{"formula": "MgRhSn", "sg": "P-62m", "xc": "r2SCAN", "electronic density of states at the Fermi level N(E_F) [per eV per atom]": 0.43}
{"formula": "Zr2WAl3", "sg": "R-3m", "xc": "r2SCAN", "electronic density of states at the Fermi level N(E_F) [per eV per atom]": 0.68}
{"formula": "Hf3C2N", "sg": "P-3m1", "xc": "r2SCAN", "electronic density of states at the Fermi level N(E_F) [per eV per atom]": 0.15}
{"formula": "Pb2AlSnS5", "sg": "Cmc21", "xc": "r2SCAN", "electronic density of states at the Fermi level N(E_F) [per eV per atom]": 0.27}
{"formula": "ScTe", "sg": "Fm-3m", "xc": "r²SCAN+rVV10", "electronic density of states at the Fermi level N(E_F) [per eV per atom]": 0.73}
{"formula": "SrIr4Ge6", "sg": "I-42m", "xc": "r2SCAN", "electronic density of states at the Fermi level N(E_F) [per eV per atom]": 0.16}
{"formula": "Gd2AgHg", "sg": "Fm-3m", "xc": "r2SCAN", "electronic density of states at the Fermi level N(E_F) [per eV per atom]": 0.75}
{"formula": "Ca3Zn2In4", "sg": "C2/m", "xc": "r2SCAN", "electronic density of states at the Fermi level N(E_F) [per eV per atom]": 0.30}